We ran GGA-PBEsol on ZrHf2SiO8 (Cmmm, no. 65) and found that its energy of formation is -3.3 eV per atom.

When CdZn2Te3 (Cmc2_1, no. 36) is calculated with GGA-PBE, the energy of formation is -0.5 eV per atom.

We ran DFT-LDA on In3GaSc2N6 (Cm, no. 8) (remark: doubtful: it includes the strain energy of another functional's geometry) and found that its energy of formation is -0.8 eV per atom.

When Li7HfO6 (R3) is calculated with SevenNet-0 (machine-learned potential), the energy of formation is -2.2 eV per atom.

When Cr2Ti5N7 (C2/m, no. 12) (C2/m ordering, 48% unlike pairs) is calculated with revPBE (remark: doubtful: it includes the strain energy of another functional's geometry), the energy of formation is -1.2 eV per atom.

When SnTi2Pb3O9 (Cm, no. 8) is calculated with BLYP, the energy of formation is -2.2 eV per atom.

We ran GGA-PBEsol on Ta4BC (I422, no. 97) and found that its energy of formation is -0.4 eV per atom.

In the lab, MgO (Fm-3m) shows a formation enthalpy of -601.5 kJ/mol (298.15 K). We ran PBE+D3(BJ) on MgO (Pm-3n, no. 223) and found that its energy of formation is -2.5 eV per atom.

We ran PET-OMAD-S (machine-learned potential) on Mg3CdS2Se2 (P3m1, no. 156) and found that its energy of formation is -1.1 eV per atom.

When VTmBa2O6 (Fm-3m, no. 225) is calculated with PBE+U, the energy of formation is -3.2 eV per atom.

When CuAu-I ordered GaInAs2 is calculated with GGA-PBE, the energy of formation is -0.3 eV per atom.

We ran rSCAN on CoP2O6 (P4_2/mnm, no. 136) (remark: doubtful: it includes the strain energy of another functional's geometry) and found that its energy of formation is -1.7 eV per atom.

When Li2Mg3As2Se (P4/mmm) is calculated with PET-OMAD-S (machine-learned potential), the energy of formation is -0.7 eV per atom.

When Sn3Ag12Sb (Pmm2, no. 25) is calculated with PET-OMat-S (machine-learned potential), the energy of formation is 0.0 eV per atom.

When ZrHf (R-3m, no. 166) is calculated with SevenNet-l3i5 (machine-learned potential), the energy of formation is 0.0 eV per atom.

We ran GGA-PBEsol on GeBiGaSe4 (I-4m2, no. 119) (remark: doubtful: it includes the strain energy of another functional's geometry) and found that its energy of formation is -0.2 eV per atom.

We ran GGA-PBEsol on a 2D sheet of BiSb3Te6 and found that its energy of formation is -0.1 eV per atom.

We ran vdW-DF-cx on NbTaLi2O6 (R-3, no. 148) (remark: doubtful: it includes the strain energy of another functional's geometry) and found that its energy of formation is -2.7 eV per atom.

When RuNiC (Fdd2) is calculated with GGA-PBE, the energy of formation is 0.2 eV per atom.

We ran PET-OMat-S (machine-learned potential) on B2NP (Cm, no. 8) and found that its energy of formation is -0.3 eV per atom.

We ran SCAN on AlB2N3 (C2/m, no. 12) (remark: doubtful: it includes the strain energy of another functional's geometry) and found that its energy of formation is -1.1 eV per atom.

When Al2CuB6 (C2/m, no. 12) is calculated with GGA-PBE (remark: doubtful: it includes the strain energy of another functional's geometry), the energy of formation is 0.0 eV per atom.

We ran GGA-PBE on Al2CuRh (P4/mmm, no. 123) and found that its energy of formation is -0.6 eV per atom.

When BiSbSTe2 (R3m, no. 160) is calculated with DFT-LDA (remark: doubtful: it includes the strain energy of another functional's geometry), the energy of formation is -0.3 eV per atom.

When OsCoO4 (C2/m, no. 12) is calculated with PBE+U, the energy of formation is -1.4 eV per atom.

We ran DFT-LDA on SrBaSb (Imm2, no. 44) (remark: doubtful: it includes the strain energy of another functional's geometry) and found that its energy of formation is -0.9 eV per atom.

We ran DFT-LDA on NaAgGa8 (C2/m) (remark: doubtful: it includes the strain energy of another functional's geometry) and found that its energy of formation is 0.0 eV per atom.

When AlGa2In2P5 (Cm, no. 8) is calculated with GGA-PBEsol, the energy of formation is -0.3 eV per atom.

We ran PET-OMat-S (machine-learned potential) on Ga2AsSb (P-4m2, no. 115) and found that its energy of formation is -0.2 eV per atom.

When HfZrN2 (C2) is calculated with GGA-PBE (remark: doubtful: it includes the strain energy of another functional's geometry), the energy of formation is -1.8 eV per atom.

When SnGeSb2Te5 (Cm, no. 8) is calculated with PET-OMat-S (machine-learned potential), the energy of formation is -0.1 eV per atom.

We ran MS2 on AuScGa2 (Fm-3m) (remark: doubtful: it includes the strain energy of another functional's geometry) and found that its energy of formation is -0.4 eV per atom.